First-principles data

* La4NiGa [P21/m]: r2SCAN meta-GGA formation energy per atom -0.31 eV atom⁻¹
* Ca2GdOsO6 [C2/m]: r2SCAN meta-GGA formation energy per atom -2.67 eV atom⁻¹
* Ge<sub>2</sub>LaMgPd [I-4m2, tetragonal]: r2SCAN meta-GGA formation energy per atom -0.82 eV atom⁻¹
* Mg4Ag2Au [R-3m]: r2SCAN meta-GGA formation energy per atom -0.27 eV atom⁻¹
* Ga<sub>4</sub>Ir<sub>2</sub>Sc [R-3m, rhombohedral]: r2SCAN meta-GGA formation energy per atom -0.68 eV atom⁻¹
* Ba<sub>2</sub>PtSe [R-3m, rhombohedral]: r²SCAN+rVV10 formation energy per atom -1.53 eV atom⁻¹
* Ge2ON2 [Imm2]: r2SCAN meta-GGA formation energy per atom -0.63 eV atom⁻¹
* Cr<sub>2</sub>La<sub>2</sub>O<sub>9</sub>RaTi [Cmmm, orthorhombic]: r²SCAN+U formation energy per atom -3.20 eV atom⁻¹
* Ca<sub>2</sub>CoNiO<sub>12</sub>Si<sub>4</sub> [C2, monoclinic]: r²SCAN+U formation energy per atom -2.88 eV atom⁻¹
* AgPuRbSTe<sub>2</sub> [P2<sub>1</sub>/m, monoclinic]: r²SCAN+rVV10 formation energy per atom -1.17 eV atom⁻¹
* HoTbNa2S4 [P2/m]: r2SCAN meta-GGA formation energy per atom -2.15 eV atom⁻¹
* Y2CoAl3 [R-3m]: r2SCAN meta-GGA formation energy per atom -0.47 eV atom⁻¹
* Ir<sub>4</sub>PtRh<sub>7</sub> [P-1, triclinic]: r2SCAN meta-GGA formation energy per atom -0.03 eV atom⁻¹
* Y4Ag2InGa [R-3m]: r2SCAN meta-GGA formation energy per atom -0.51 eV atom⁻¹
* Yb2In [Pnma]: r2SCAN meta-GGA formation energy per atom -0.49 eV atom⁻¹
* GaSb<sub>2</sub>Ti<sub>8</sub> [C2/m, monoclinic]: r2SCAN meta-GGA formation energy per atom -0.37 eV atom⁻¹
* Cl<sub>5</sub>In<sub>2</sub>Pr [Pnma, orthorhombic]: r²SCAN+rVV10 formation energy per atom -1.88 eV atom⁻¹
* LaN<sub>3</sub>W [C2/c, monoclinic]: r2SCAN meta-GGA formation energy per atom -1.19 eV atom⁻¹
* CaAmO4B [Pnma]: r2SCAN meta-GGA formation energy per atom -3.13 eV atom⁻¹
* BaGe<sub>6</sub>Ru<sub>3</sub> [Cmcm, orthorhombic]: r2SCAN meta-GGA formation energy per atom -0.34 eV atom⁻¹
* Rh2In5 [C2/m]: r2SCAN meta-GGA formation energy per atom -0.36 eV atom⁻¹
* Mg2CdSb2 [P3m1]: r²SCAN+rVV10 formation energy per atom -0.34 eV atom⁻¹
* Mg<sub>14</sub>MnNiO<sub>16</sub> [P4/mmm, tetragonal]: r²SCAN+U formation energy per atom -2.86 eV atom⁻¹
* As<sub>2</sub>CaGe<sub>2</sub> [P4<sub>2</sub>mc, tetragonal]: r2SCAN meta-GGA formation energy per atom -0.47 eV atom⁻¹